1. the reaction Ta((CH3)3CNH)(NH)* + H* → Ta(NH)* + (CH3)3CNH2* on N-terminated ε-TaN(10-11): rev-vdW-DF2 (remark: this method puts whole depositions too far uphill) reaction energy (each species adsorbed separately) 1.08 eV
2. zinc-blende InP, carbon at the phosphorus position (CP), [defect] = 1×10²⁰ cm⁻³, q = -1, ignoring scattering from mobile carriers: PBEsol (partly with r2SCAN force constants) + T-matrix and Boltzmann transport (remark: the same calculation in r2SCAN missed its lab check on dopants that give free carriers; the defect's scattering is probably a little low) lattice thermal conductivity at 200 K 50.5 W/(m K), lattice thermal conductivity at 400 K 24.5 W/(m K), lattice thermal conductivity at 600 K 15.1 W/(m K)
3. amorphous In-Ga-Zn oxide (In:Ga:Zn = 3:1:2), O atom (bonded to 3 Ga at 1.87 to 1.89 Å), defect-free, quenched sample 7: HSE06 on r2SCAN geometries (remark: such values missed their lab check; a learned potential made the glass) quadrupole coupling C_Q of ¹⁷O 5.54 MHz
4. reaction of MoCl* with H* forming Mo* and HCl* on Mo(321): harmonic transition-state theory on rev-vdW-DF2 (remark: this method missed its lab check on barriers; probably too high; only an estimate, as no saddle converged) log10 of the forward rate constant in s⁻¹ (200 °C, per site at unit coverages) -14.8, log10 of the forward rate constant in s⁻¹ (300 °C, per site at unit coverages) -9.6, log10 of the forward rate constant in s⁻¹ (400 °C, per site at unit coverages) -5.9
5. W (Im3̄m), shear plane (112), shear direction [1̄1̄1], remaining stresses zero: DFT (r2SCAN) shear modulus (at small strain) 173 GPa
6. bare NiSi (010) substrate (Pnma axes, b < a, c), S atom (in C2H5S; bonded to C, and to 2 Si of the surface) of reacted EtSH (split into C2H5S (on Si) and H (on Si)), at a coverage of 0.89/nm²: RPBE ΔSCF on r2SCAN+rVV10 geometries (remark: not checked against measurements; the thin slab distorts; the surface is metastable, as it has a lower form; other products may be lower) core-level S 2p3/2 binding-energy shift (relative to S bonded to H and C in gaseous EtSH, after adding the adsorbate-free surface's work function) -1.85 eV
7. the gas-phase dissociative ionization e⁻ + n-C5H12 → CH3CH2CHCH2CH3⁺ + H + 2 e⁻, parent molecule: pentane: B2GP-PLYP-D3(BJ)//ωB97X-D3(BJ) (remark: this method's mean absolute error is over its lab check's limit) thermochemical threshold energy at 0 K 11.14 eV
8. Si(111), with one H on each top Si atom, then modified (added HCl: 2.6 per nm²), recoil ejection of Cl from the surface, kick along the outward normal to the Cl atom, which has 1 Cl-Si bond to the surface and is outermost, 1.15 nm² cell at 0 K, one trajectory after a recoil of 3.997 eV: r2SCAN molecular dynamics kinetic energy of the Cl along the normal (at 12.9 fs) 3.43 eV, kinetic energy of the Cl along the normal (at 23.67 fs) 2.55 eV, kinetic energy of the Cl along the normal (at 39.07 fs) 1.37 eV, kinetic energy of the Cl along the normal (at 65.47 fs) 0.32 eV, kinetic energy of the Cl along the normal (at 98.47 fs) 0.29 eV, kinetic energy of the Cl along the normal (at 212.87 fs) 0.15 eV
9. the gas-phase reaction SiMe3(OSiH3) → SiMe2(OSiH3) + Me: PBE0-D3(BJ) bond dissociation enthalpy at 298 K 379.6 kJ/mol, reaction entropy at 298 K and 1 bar 170 J/(mol K)
10. clean (110) surface of RuAl, C atom (bonded to 3 C and Ru) of intact adsorbed Ru(EtCp)2, at a coverage of 1.00/nm²: RPBE ΔSCF on r2SCAN+rVV10 geometries (remark: not checked against measurements; partly dissociated, with a bond stretched by over 18%; at best metastable, as a reacted form is lower) core-level C 1s binding-energy shift (relative to C bonded to 3 C and Ru in gaseous Ru(EtCp)2, after adding the adsorbate-free surface's work function) -0.69 eV
11. amorphous Al₂O₃ with a surface OH density of 7.2 nm⁻², surface Al atom (bonded to 4 O, and to F of the adsorbate; 1.5 Å below the adsorbate-free surface's top heavy atom) beside reacted SF4 (split into F2OS (with O from the slab, with no bond to the surface), HF (with H from the slab, with no bond to the surface) and F (on Al)), at a coverage of 0.90/nm²: PBEsol ΔSCF on r2SCAN+rVV10 geometries (remark: its lab check passed, but had no case like this; one small patch, and a learned potential made the glass; the surface is metastable, as it has a lower form; other products may be lower) core-level Al 2p3/2 binding-energy shift (relative to the substrate's own line) 0.62 eV
12. alpha-quartz SiO₂, pair made of an oxygen vacancy defect and boron at the silicon position (VO–BSi), q = +1, point group C1: HSE06 at r2SCAN's lattice mean distance from B to 3 O neighbours (for the defect's B) 1.362 Å